Calculated properties

formula, space group, case, functional, remark, result
non-crystalline InGaZnO4, -, "O atom (neighbours Ga at 1.83 Å (which has 4 O), Zn at 1.97 Å (5 O), Ga at 2.00 Å (4 O); 2.43 Å from the defect) at interstitial H (charge -1; as H on metal; nearest metals Ga at 1.6 Å, Ga at 2.6 Å, In at 2.7 Å, Zn at 2.9 Å and Ga at 3.0 Å)", LAK ΔSCF on r2SCAN geometries, "not checked against measurements; a learned potential made the glass; usually not the lowest form at this charge; without the cell's charged background, about 0.2 eV higher per unit of positive charge", O 1s core-level binding energy shift relative to the O average in the defect-free film -0.61 eV
bcc Mo(110) / Si-terminated fluorite NiSi2(111) junction, -, "from bottom to top, interface supercell of 15:8 surface cells, strain no more than 1.7%, close-packed rows 5° off those of the crystal before", r2SCAN, this method missed its lab check; an idealized interface, work of adhesion between bottom Mo and top NiSi2 3.22 J/m²
gaseous Hf(MeCp)2Me, -, name: methylbis(methylcyclopentadienyl)hafnium, B2GP-PLYP-D3(BJ)//ωB97X-D3(BJ), not checked against measurements, vertical ionisation energy (VIE) 5.43 eV; adiabatic ionization energy (AIE) 5.41 eV; adiabatic electron affinity 0.26 eV; anion vertical electron detachment energy (VEDE) 0.33 eV
monoclinic hafnium oxide, -, "Hf-site Ta (Ta_Hf), charge state +1", r2SCAN, "such values missed their lab check, which had only other elements; the frozen core may make Hf's shifts 10 to 20% too large", "defect-induced change in the 4f binding energy of one hafnium atom 3.3 Å from the center of the defect (initial-state model, relative to the perfect crystal) 0.27 eV; initial-state Hf 4f ΔBE referenced to the defect-free host (1 atom, distance to defect center 3.4 Å, algebraic minimum over 2 nonequivalent sites at that distance) 0.18 eV; Hf 4f BE(defective) − BE(pristine), initial state only, 2-atom mean for the higher-valued of 2 kinds of site at 3.4 Å from the defect centre 0.25 eV; mean initial-state Hf 4f binding energy shift of 2 atoms at 3.5 Å from the defect centre, relative to the pristine crystal 0.18 eV; defect-induced change in the 4f binding energy of one hafnium atom 3.6 Å from the center of the defect (initial-state model, relative to the perfect crystal) 0.20 eV; defect-induced change in the 4f binding energy of one hafnium atom 3.9 Å from the center of the defect (initial-state model, relative to the perfect crystal) 0.29 eV"
gas-phase reaction TeH(iBu) → TeH + iBu, -, -, PBE0-D3(BJ), -, "d(Te-C) to the leaving ligand in the reactant 2.161 Å; overall Wiberg-Mayer bond order between the leaving ligand and the rest of the complex 0.98; relaxed force constant of the dissociating bond 195 N/m; QTAIM charge of the leaving ligand in the reactant -0.16 e; bond snapping energy (electronic, unrelaxed fragments) 280 kJ mol⁻¹"
BaZnPb, P63/mmc, r2SCAN structure, PBEsol, -, "a-axis ρ₀λ figure of merit in the constant-mean-free-path approximation 68.8 ×10⁻¹⁶ Ω m²; resistivity–mean free path product for transport along c, constant-λ approximation 175 ×10⁻¹⁶ Ω m²; resistivity × mean free path (constant MFP, based on direction-averaged conductivity) 86.2 ×10⁻¹⁶ Ω m²"
Ti2Be17, R-3m, r2SCAN structure, PBEsol, -, average Fermi velocity 5.10 ×10⁵ m/s
wurtzite GaN, P63mc, interstitial Cl, r2SCAN, -, "shortest Cl–N separation, defect charge +1 1.70 Å; shortest Cl–Ga separation, defect charge -1 2.09 Å"
amorphous In-Ga-Zn oxide (In:Ga:Zn = 2:1:1), -, "Ga atom (neighbours O at 1.84, 1.85, 1.86, 2.08 and 2.11 Å; nearest metal Zn at 2.87 Å; 2.54 Å from the defect) at interstitial H (charge +1; as a hydroxyl; nearest metals Zn at 2.5 Å, Ga at 2.5 Å, In at 2.6 Å, Ga at 2.7 Å and In at 2.8 Å)", LAK on r2SCAN geometries, "such values missed their lab check; a learned potential made the glass; the sign means little, as η is near 1", ⁷¹Ga quadrupolar coupling constant C_Q 21.7 MHz; η (EFG) 0.93
"a-SiO2, surface OH number density = 4.1 per nm²", -, "etch step (*O)3Si(OH) + HF(g) → (*O)2SiF(OH) + *OH (HF breaking the Si-O back bond), initial d(Si–O) = 1.60, 1.63, 1.64, 1.64 Å at one Si site, 1.45 nm² supercell", ωB97M-V//r2SCAN+rVV10, "r2SCAN+rVV10 missed its lab check on barriers; a higher saddle may lie on the way; one patch of a glass that a learned potential made; one site of one small amorphous model; the surface is metastable, as it has a lower form", "intrinsic barrier from the adsorbed state 1.35 eV; E_TS relative to the separated reactants 0.76 eV; E_a,rev 1.87 eV"
"SiC (polytype 3C, space group F-43m, dopant Sn, Si-site dopant occupancy 3.12%, concentration 1.5×10²¹ cm⁻³)", -, "neutral dopants arranged periodically, fixed undoped r2SCAN cell, without spin-orbit interaction", TASK on r2SCAN geometries, the same calculation in HSE06 missed its lab check, calculated doping-induced change in the separation of the host-like conduction and valence band edges -0.002 eV
LuNiSi2, Cmcm, "r2SCAN structure, axes a < c < b", LAK, -, "a-axis ρ₀λ figure of merit in the constant-mean-free-path approximation 13.0 ×10⁻¹⁶ Ω m²; product of bulk resistivity and electron mean free path for current along b, with constant mean free path 19.7 ×10⁻¹⁶ Ω m²; resistivity–mean free path product for transport along c, constant-λ approximation 12.0 ×10⁻¹⁶ Ω m²; resistivity × mean free path (constant MFP, based on direction-averaged conductivity) 14.2 ×10⁻¹⁶ Ω m²"